| Formula | Space group | Case | Theory | Remark | Result |
|---|---|---|---|---|---|
| PtAg3 | - | slab model of the (11-20) surface, parent-cubic {110} orientation, with a thickness of about 8 Å | HSEsol | - | calculated band gap 0.00 eV |
| GeBiSbTe4 | P2, #3 | neutral Bi_Te (next to 1 Bi, 1 Ge and 2 Sb), vs. pure elements, 28 atoms/cell | r2SCAN | - | formation enthalpy 0.65 eV |
| TaPd | P4/nmm, #129 | Mg_Pd, substituted fraction x = 1/16 | MACE-MPA-0 (machine-learned potential) | - | substitution energy 1.23 eV |
| Mg2CuAs2O8 | P-1, #2 | (001) facet, 18.6 Å thin film | HISS | - | ionization potential 9.59 eV |
| Hf3ZrPt4Al2Bi2 | C2 | - | r2SCAN | - | mean nearest-neighbour (NN) distance of zirconium for a coordination number of 10 3.004 angstrom; mean nearest-neighbour (NN) distance of hafnium for a coordination number of 10 2.994 angstrom |
| AuHg2InS4 | Pmn21, #31 | - | HSE06 | - | mass density 6.800 g/cm3; nearest-neighbor distance averaged over all atoms 2.429 angstrom; unit-cell edge length a 8.499 angstrom; unit-cell parameter b 7.148 angstrom; lattice constant c 6.763 angstrom; mean nearest-neighbour (NN) distance of gold for a coordination number of 4 2.721 angstrom |
| VCd3Ga3 | R-3m, #166 | - | r2SCAN | - | bulk modulus B_0 86 GPa |
| Ca3Mg4Sc | P4/mmm | (110) surface, 13.4 Å film | PBEsol | - | surface energy γ 0.74 J m⁻² |
| PtS2 | - | 2D slab | HSE06 | - | calculated widest gap in the density of states around E_F 2.734 eV; calculated energy separation between the highest filled and lowest empty states 2.734 eV |
| YPt3Ni2 | P6/mmm, #191 | Co_Ni, substituted fraction x = 1/12 | PBEsol | - | density of states N(E) averaged over approximately E_F ± 0.4 eV 0.888 states/eV per atom; electron spin polarization in an energy window around E_F -3.71 %; total spin magnetic moment of the cell 1.073 μB; maximum spin magnetic moment on a single atom 1.028 μB |
| r-TiAl2 | - | Zn_Ti, substituted fraction x = 1/8 | optB88-vdW | - | density of states N(E) averaged over approximately E_F ± 0.4 eV 0.470 states/eV per atom |
| SiAs | - | neutral As-on-Si antisite (site 2 of 3) in a sheet, 36-atom cell, As-rich | LDA | doubtful: it includes the strain energy of another functional's geometry | formation enthalpy 1.17 eV |